DFT results

## Ga₇Fe₅Nd (Imm2, #44)
r2SCAN results
remark: 4f moments left out
net spin moment: 0.92 μB/atom

## tetragonal Hg$_{4}$BeS$_{5}$ (I$\bar{4}$)
r2SCAN results
crystal density: 7.00 g cm⁻³
energy relative to competing phases: 47 meV per atom
cohesive energy of the solid: 2.43 eV per atom

## D022 NbAl3 (I4/mmm), (101) surface
r2SCAN+rVV10 results
surface energy per unit area: 2.29 J m⁻²

## tetragonal K$_{5}$AgI$_{4}$ (I4/mmm)
r2SCAN+rVV10 results
crystal density: 3.17 g cm⁻³
energy relative to competing phases: 65 meV per atom
cohesive energy of the solid: 2.65 eV per atom

## orthorhombic Ti$_{2}$Si$_{3}$(1 1 3) slab (Fmmm)
r2SCAN results
work function: 4.37 eV

## monoclinic Ca$_{2}$Pb$_{3}$O$_{8}$ (C2/m)
r2SCAN results
largest principal effective mass of holes: 23.42 mₑ
VB1–VB2 splitting at the VBM: 0.12 eV
minimum VB1–VB2 splitting over states near the VBM: 0.03 eV
absolute VBM offset between spin channels: 0.00 eV

## trigonal ScCu$_{3}$Al$_{2}$(10$\bar{1}$2) slab (P$\bar{3}$m1)
r2SCAN results
work function: 3.92 eV

## orthorhombic In$_{2}$Te$_{2}$S (Imm2)
Boltzmann equation in r2SCAN+rVV10 results
fraction of the phonon thermal conductivity carried by interband tunneling at 300 K (r2SCAN BTE): 1.51 %
ratio of κ$_{L}$ in the most conductive direction to that in the least conductive at 300 K (Boltzmann transport, r²SCAN): 2.57
minimum principal component of κ$_{ph}$(300 K) from the BTE at the r²SCAN level: 1.72 W/(m K)
mean fractional phonon linewidth at T = 300 K from r²SCAN Boltzmann transport calculations: 2.03 %
direction-averaged lattice thermal conductivity κ$_{L}$ at 300 K from dispersion-corrected r2SCAN: 2.93 W/(m K)

## orthorhombic Cs$_{2}$LiNbS$_{4}$ (Fddd)
r2SCAN+rVV10 with independent particles and HSE06's gap, at 589 nm results
birefringence at 589 nm (if below the direct band gap): 0.078
n at 589 nm (for ħω < direct E$_{g}$): 2.14

## rhombohedral GeAs$_{2}$S$_{6}$ (R3)
r2SCAN+rVV10 results
crystal density: 3.37 g cm⁻³
energy relative to competing phases: 196 meV per atom
cohesive energy of the solid: 3.22 eV per atom

## monoclinic Ga$_{2}$Si$_{2}$O$_{7}$ (C2/c), temperature: 300
Boltzmann equation in the hybrid HSE06 results
orientation-averaged phonon thermal conductivity at 300 K calculated with the HSE06 hybrid functional: 13.06 W/(m K)
avg. phonon linewidth/frequency (300 K, BTE, HSE06): 1.23 %
proportion of lattice thermal conductivity due to interband phonon tunnelling at 300 K (Boltzmann transport, HSE06): 2.92 %

## tetragonal BaTlPb$_{2}$ (P4/mmm)
Meep, on r2SCAN results
WGP ER (λ = 365 nm): 16.1 dB
transmission of the wire grid at 365 nm: 64 %

## cubic La$_{3}$ZrO(2 1 1) slab (Pm$\bar{3}$m)
PBEsol results
surface energy per unit area: 1.17 J m⁻²

## rhombohedral MgCdTeSe (R3m)
strained cells' levels (r2SCAN, without spin-orbit coupling) results
conduction-band deformation potential: 3.4 eV

## orthorhombic Y$_{2}$Ga$_{3}$ (Cmcm)
r2SCAN results
formation energy from the elements: -0.77 eV per atom

## trigonal SrCd$_{2}$P$_{2}$ (P$\bar{3}$m1)
r2SCAN results
a-axis lattice thermal conductivity at 300 K (r2SCAN, phonon BTE): 4.46 W/(m K)
component of the lattice thermal conductivity tensor along b at 300 K (DFT-r2SCAN, BTE): 4.46 W/(m K)
lattice thermal conductivity along the c axis at 300 K (BTE, r2SCAN): 3.46 W/(m K)
thermal-conductivity-weighted median phonon mean free path at 300 K from r2SCAN BTE calculations: 49.3 nm
Tr(κ$_{L}$)/3 of the isotopically pure material at 300 K (BTE, r2SCAN functional): 4.23 W/(m K)
four-phonon scattering fraction for heat-carrying modes at 300 K from the Boltzmann transport equation with r2SCAN: 13.0 %